Computed values

N2H4* on Mo(111)
functional: rev-vdW-DF2
zero-point energy change on adsorption: 0.05 eV
net Bader charge on the adsorbate: -0.05 e
work function change on adsorption (one adsorbate per 1.2 nm²): -0.82 eV
highest harmonic wavenumber of the adsorbate: 3304 cm-1